Calculations on SiCl4 adsorbed on (112)-oriented, Si-terminated tetragonal WSi2 after prior adsorption of 2.4 O atoms/nm² (1.24 nm² cell) with r2SCAN+rVV10//rev-vdW-DF2 (remark: the same calculation in rev-vdW-DF2 missed its lab check on clean surfaces; the layer rearranges into a lower form than its reference) yield an adsorption energy (negative if bound) of -0.47 eV and a change in adsorption energy from the clean surface (positive if weaker) of -0.04 eV.

Calculations on MoCl5 adsorbed on α-cristobalite SiO2(101) with 4.9 F per nm² (coverage 0.61 per nm², intact) with rev-vdW-DF2//r2SCAN+rVV10 (remark: not checked against measurements) yield an adsorption energy (negative if bound) of -0.37 eV.

Calculations on CH3OH adsorbed on Rh(111) already carrying 3.0 PF3 adsorbates per square nanometre (1.01 nm² cell) with RPBE//rev-vdW-DF2 (remark: the same calculation in rev-vdW-DF2 missed its lab check on clean surfaces) yield an adsorption energy (negative if bound) of -0.02 eV and a change in adsorption energy from the clean surface (positive if weaker) of 0.00 eV.

With rev-vdW-DF2//r2SCAN+rVV10, we obtain for TaF5/Si(100)-(2×1)-Cl (one Cl bonded to each dimer atom) (coverage 0.85 per nm², intact) (remark: not checked against measurements; counts from the monomer, though the vapour can be largely dimers; at best metastable, as a reacted form is lower in r2SCAN+rVV10) an adsorption energy (negative if bound) of -0.21 eV.

Calculations on O2 adsorbed on Ru(0001) already carrying 2.9 PF3 adsorbates per square nanometre (1.02 nm² cell) with rev-vdW-DF2 (remark: this method missed its lab check on clean surfaces; an adsorbed state may be short-lived) yield an adsorption energy (negative if bound) of -2.24 eV.

Calculations on HBr on amorphous Si3N4 (4.3 F and 4.3 NH per nm²) (coverage 0.86 per nm², intact) with HSE06-D3//r2SCAN+rVV10 (remark: not checked against measurements; one small patch, and a learned potential made the glass; the surface is metastable, as it has a lower form; at best metastable, as a reacted form is lower in r2SCAN+rVV10) yield an adsorption energy (negative if bound) of -0.45 eV.

Calculations on Al(N,N'-diisopropylacetamidinate)(C2H5)2 adsorbed on Al-terminated NiAl(100) (iPr-amd: N,N'-diisopropylacetamidinate) with rev-vdW-DF2 (remark: this method missed its lab check; a bond is so stretched that an adsorbate may be little more than its pieces) yield an adsorption energy (negative if bound) of -2.19 eV and a formation energy (against Al(s), CH4(g), NH3(g) and H2(g)) of 6.02 eV.

Calculations on MoOCl4 adsorbed on bare monoclinic ZrO2(-111) (coverage 0.75 per nm², intact) with rev-vdW-DF2//r2SCAN+rVV10 (remark: not checked against measurements; partly dissociated, with a bond stretched by over 18%) yield an adsorption energy (negative if bound) of -2.61 eV.

With r2SCAN+rVV10//rev-vdW-DF2, we obtain for SiH3Cl* on Ni/Si-terminated NiSi(111) precovered with 6.9 Cl*/nm² (1.16 nm² cell) (remark: the same calculation in rev-vdW-DF2 missed its lab check on clean surfaces) an adsorption energy (negative if bound) of -0.34 eV and a change in adsorption energy from the clean surface (positive if weaker) of 0.03 eV.

Calculations on HCOOH adsorbed on Ir(211) already carrying 1.8 CH2CHCH2 adsorbates per square nanometre (1.09 nm² cell) with RPBE//rev-vdW-DF2 (remark: the same calculation in rev-vdW-DF2 missed its lab check on clean surfaces) yield an adsorption energy (negative if bound) of -0.21 eV and a change in adsorption energy from the clean surface (positive if weaker) of 0.27 eV.

With HSE06-D3//r2SCAN+rVV10, we obtain for hexafluorobutadiene adsorbed on Ge(100)-(2×1), with one Cl on each dimer atom (coverage 0.78 per nm², intact) (remark: not checked against measurements) an adsorption energy (negative if bound) of -0.27 eV.

Calculations on Si2H6* on Co/Si-terminated CoSi(100) precovered with 8.5 Cl*/nm² (1.17 nm² cell) with optB88-vdW//rev-vdW-DF2 (remark: the same calculation in rev-vdW-DF2 missed its lab check on clean surfaces; the surface itself rearranges; it may split as it lands) yield an adsorption energy (negative if bound) of -0.41 eV.